an excess nitrogen atom in a-Ta4N5 (averaged over structural models, half occupation of the deepest site at equilibrium with ideal-gas N2) was studied in PBEsol on rescaled r²SCAN geometries (remark: not checked against measurements; the glass itself settled at a site, which makes this unsure; a most stable site has a host atom moved to another place, and a lower one may have been missed; a learned potential made the glass), where its log10 of the gas pressure in bar (25 °C) equals -54.4, its log10 of the gas pressure in bar (100 °C) equals -41.6 and its log10 of the gas pressure in bar (400 °C) equals -19.0.

Within ωB97M-V/SMD//B3LYP-D4 with no outer waters, the aqueous conversion of [LaF2(H2O)6]⁺ (dodecahedral, singlet) to [LaF2(H2O)5]⁺ (capped trigonal prismatic, singlet) (balancing H2O in the liquid state) (remark: not checked against measurements) is found to have a standard Gibbs energy change at 25 °C of 0.8 kJ/mol.